pristine Ru(0001), full inhibitor layer of phenol (bound by phenol → C6H5O* + ½ H2), A = 1.57 nm², θ = 2.5 molecules nm⁻² by r²SCAN+rVV10 -> work function φ 3.78 eV
gas-phase reaction WF6 + SiH(OSiH3)3 → WHF5 + SiF(OSiH3)3, second reactant: a molecular model of a hydride; surface modeled: silica by ωB97M-V//ωB97X-D3(BJ) -> Eckart κ(T) for the highest transition state at T = 100 °C 1, Eckart κ(T) for the highest transition state at T = 200 °C 1, Eckart κ(T) for the highest transition state at T = 300 °C 1, Eckart κ(T) for the highest transition state at T = 400 °C 1
decomposition of adsorbed CHCCHCC to adsorbed CHCCH and adsorbed C2 on the Mo(110) surface by rev-vdW-DF2 (remark: not checked against measurements) -> ΔE<sub>r</sub> (each adsorbed species calculated separately) -0.47 eV
amorphous In-Ga-Zn-O (In:Ga:Zn = 4:2:3), O atom (bonded to 1 In, 1 Ga and 1 Zn; 3.20 Å from the defect) at interstitial H (charge +1; as a hydroxyl; nearest metals Zn at 2.4 Å, Zn at 2.5 Å, Zn at 2.6 Å, In at 2.8 Å and In at 3.6 Å) by LAK on r²SCAN geometries (remark: such values missed their lab check; a learned potential made the glass; includes a lasting rearrangement of the glass) -> C_Q(¹⁷O) 3.29 MHz